DFT results

DFT-r2SCAN gives tetragonal Ge2 La1 Nb1 Ti1 [I-4m2, tetragonal] a density of states at the Fermi level of 0.57 per eV per atom.

DFT-r2SCAN predicts that CoSn8 [P-62m] has a density of states at the Fermi level of 0.53 per eV per atom.

DFT-r2SCAN predicts that monoclinic Ag1 Au2 Sn6 [C2/m, monoclinic] has a density of states at the Fermi level of 0.29 per eV per atom.

DFT-r2SCAN gives hexagonal Mg3 Pd2 Pt1 Zn3 [P-62m, hexagonal] a density of states at the Fermi level of 0.35 per eV per atom.

r²SCAN+U gives monoclinic Br3 H1 Pu2 [C2/m, monoclinic] a density of states at the Fermi level of 0.73 per eV per atom.

DFT-r2SCAN predicts that Pt6Zn5Al [Immm] has a density of states at the Fermi level of 0.18 per eV per atom.

DFT-r2SCAN gives tetragonal Co2 La1 Si2 Y1 [P4mm, tetragonal] a density of states at the Fermi level of 0.36 per eV per atom.

DFT-r2SCAN predicts that cubic Cu1 S8 Ti4 [F-43m, cubic] has a density of states at the Fermi level of 0.44 per eV per atom.

DFT-r2SCAN gives ZrAg2 [Cmcm] a density of states at the Fermi level of 0.29 per eV per atom.

DFT-r2SCAN predicts that tetragonal B2 Eu1 N2 Rh2 Y1 [P4mm, tetragonal] has a density of states at the Fermi level of 0.56 per eV per atom.

DFT-r2SCAN gives tetragonal Ga1 Ta1 Y1 [P4/nmm, tetragonal] a density of states at the Fermi level of 0.36 per eV per atom.

DFT-r2SCAN gives cubic Mg1 Rh2 Si1 [Fm-3m, cubic] a density of states at the Fermi level of 0.24 per eV per atom.